Computed values

BiScSe3 (space group Pnma) by rev-vdW-DF2 -> ΔH_f -1.04 eV per atom
BaPdIn3 (space group Cmcm) by r2SCAN -> ΔH_f -0.63 eV per atom
VNiAs (space group Pnma) by r2SCAN -> ΔH_f -0.50 eV per atom
ordered PdSn0.5Ge0.5 (space group Pbcm) by r2SCAN -> ΔH_f -0.41 eV per atom
Fe7Al (space group Fm-3m) by r2SCAN -> ΔH_f -0.02 eV per atom
ZnFeO(PO4) (space group Cc) by r2SCAN+U -> ΔH_f -2.07 eV per atom
Mg2ScSbO6 (space group R3) by r2SCAN -> ΔH_f -2.73 eV per atom
Nb2MoO6 (space group P2/c) by r2SCAN+U -> ΔH_f -2.63 eV per atom
TmMgGa (space group P-62m) by r2SCAN+rVV10 -> ΔH_f -0.56 eV per atom
Ba3Ti3O6(BO3)2 (space group P31m), treated as non-magnetic by r2SCAN -> ΔH_f -3.22 eV per atom
Cd2GeSiP4 (space group I-4) by r2SCAN+rVV10 -> ΔH_f -0.22 eV per atom
Li2CuAl (space group F-43m) by r2SCAN -> ΔH_f -0.17 eV per atom